DFT results

r2SCAN gives HfZr2TiO8 in I-42m (+2% biaxial strain in the (001) plane) an E_strain of 13.92 meV atom⁻¹ and an average in-plane stress (tensile positive) of 9.844 GPa.